Calculated properties

## perovskite RbCuF3 in I4/mcm, No. 140
TASK results
average DOS within approximately ±0.4 eV of the Fermi level: 0.285 states/eV per atom

## Sr2CuOsO6 in I4/m, (100) surface, 8.0 Å film
DFT (r2SCAN) results
conduction band minimum below the vacuum level: 4.49 eV

## KCuH2 in C2/m, No. 12, (110) slab, 4.2-Å-thick slab
hybrid DFT (HSE06) results
calculated lowest direct bandgap: 2.920 eV

## CoPtNi2Si5 in P3m1, No. 156
DFT (PBEsol) results
remark: without LO-TO splitting
highest optical phonon frequency at Γ: 411 cm⁻¹

## PdPtCu2 in P4/mmm, No. 123
EAM (force field) results
remark: doubtful: the cell and its end members may not have kept one structure
formation energy referenced to the Pm-3m phases of PdCu and PtCu: 33.93 meV/atom

## Ta2W3Mo2 in C2/m, No. 12, neutral tungsten vacancy (V(W)) (8-fold site), 28-atom cell, chemical potentials of the pure elements
r2SCAN+D3(BJ)-ATM+SOC results
remark: doubtful: it includes the strain energy of another functional's geometry
energy of formation: 4.26 eV

## TiVO3 in P21/m, No. 11, (010) slab, 10.1-Å-thick slab
DFT (r2SCAN) results
remark: doubtful
net magnetization: 0.14 Bohr magnetons per atom

## Sr2O5I in C2, No. 5, (100) slab, 13.6-Å-thick slab
DFT (r2SCAN) results
calculated band gap: 0.00 eV